At the HSE06+D3(BJ) level, Al substituting for Sn (site 4 of 7) in MgSn7O8 (I4mm) (1 in 14) (remark: doubtful) shows a ΔE_sub of -1.2 eV.
At the HSE06 hybrid DFT level, P at the Te position (P_Te) in AgCd₂AlTe₄ (I4̄2m) (on 1 of 16 sublattice sites) (remark: doubtful: it includes the strain energy of another functional's geometry) shows a ΔE_sub of 1.9 eV.
According to r2SCAN+SOC, Pd at the Rh position (Pd_Rh) (site 2 of 2) in La₈Rh₅Ag (I4̄) (on 1 of 10 sublattice sites) (remark: doubtful: it includes the strain energy of another functional's geometry) has a ΔE_sub of 0.1 eV.
At the WC level, Ru substituting for Li in LiNbO2 (P63/mmc) (1 in 8) (remark: doubtful: it includes the strain energy of another functional's geometry) shows a ΔE_sub of 7.4 eV.
According to GGA-PBEsol, Ge substituting for Si (site 1 of 2) in TaSiC2 (Cm) (1 in 12) has a ΔE_sub of 1.4 eV.
At the SCAN+rVV10 level, Pt at the Au position (Pt_Au) (site 2 of 2) in Ca₅Au₄In (P4/mmm) (on 1 of 16 sublattice sites) (remark: doubtful: it includes the strain energy of another functional's geometry) shows a ΔE_sub of 0.0 eV.
At the SG4 level, Al substituting for In in Zr2InN (P63/mmc) (1 in 8) (remark: doubtful: it includes the strain energy of another functional's geometry) shows a ΔE_sub of 0.1 eV.
According to r2SCAN meta-GGA, Ir at the Nb position (Ir_Nb) in L12 NbRu₃ (on 1 of 8 sublattice sites) (remark: doubtful) has a ΔE_sub of 1.0 eV.
According to r2SCAN meta-GGA, Co at the Ru position (Co_Ru) (next to 5 As and 1 P) in ordered RuAs₁.₅P₀.₅ (Pm) (on 1 of 8 sublattice sites) has a ΔE_sub of 0.7 eV.
At the r2SCAN+SOC level, Zn at the Ga position (Zn_Ga) (site 2 of 3) in Y₂IrPd₃Ga₄ (P4̄m2) (on 1 of 12 sublattice sites) (remark: doubtful: it includes the strain energy of another functional's geometry) shows a ΔE_sub of 0.3 eV.
According to GGA-PBEsol, Ir at the Si position (Ir_Si) in fluorite-type CoSi₂ (on 1 of 32 sublattice sites) (remark: doubtful) has a ΔE_sub of 1.1 eV.
At the BEEF-vdW level, Co substituting for Ni (site 2 of 7) in Ni13Cu3 (Amm2) (1 in 26) (remark: doubtful: it includes the strain energy of another functional's geometry) shows a ΔE_sub of 0.0 eV.